First-principles data

According to r2SCAN, tetragonal Zr2AgAl (space group P4/mmm) has a DOS near E_F (about ±0.4 eV) of 0.744 states/eV per atom.

According to mBEEF, trigonal Pt5S4Se3Te3 (space group P3m1) has a DOS near E_F (about ±0.4 eV) of 0.225 states/eV per atom.

At the optB88-vdW level, B substituting for Si (next to 3 Ge and 1 Sn) in rhombohedral Si2GeSn (space group R-3m) (1 in every 16 substituted) shows a DOS near E_F (about ±0.4 eV) of 0.106 states/eV per atom.

At the r2SCAN level, a neutral Ti vacancy in Ti2FeIr (space group P4/mmm) (32-atom cell) (remark: doubtful) shows a DOS near E_F (about ±0.4 eV) of 0.519 states/eV per atom, a DOS spin polarization near E_F of 19.67 %, a net spin magnetic moment per cell of 4.133 Bohr magnetons and a maximum atom-resolved spin moment of 1.677 Bohr magnetons.